Compound, Symmetry, Case, Functional, Remark, Result
Ni3Pd4, C2/m, (112) face, r2SCAN, "on (112), O next to Ni, H to Pd", r2SCAN H2O* dissociation barrier 0.93 eV; H2O dissociation barrier starting from the gas-phase molecule at the r2SCAN level 0.34 eV; H2O dissociation TS energy (r2SCAN) 0.341 eV
Gd12Al20O47S, P1, -, r2SCAN, -, bulk elastic modulus 177 GPa